DFT results

[r2SCAN molecular dynamics] Si(110) with one H on every top Si atom and 1.6 per nm² of further H added, recoil ejection of SiH2 from the surface, recoil: 6.839 eV to whole SiH2, direction: outward normal, Si-Si bonds to surface: 2, depth of group's Si below highest atom: 1.30 Å, cell: 1.25 nm², temperature: 0 K, one trajectory: SiH2 kinetic energy perpendicular to the surface at 8.22 fs = 6.02 eV, SiH2 kinetic energy perpendicular to the surface at 17.37 fs = 4.27 eV, SiH2 kinetic energy perpendicular to the surface at 28.11 fs = 2.49 eV, SiH2 kinetic energy perpendicular to the surface at 42.12 fs = 1.12 eV, SiH2 kinetic energy perpendicular to the surface at 65.56 fs = 0.54 eV